We ran PBE+D3(BJ) on hexagonal PtSSe in P6₃mc and found that its density of states within about 0.2 eV of the Fermi energy is 0.575 states/eV per atom.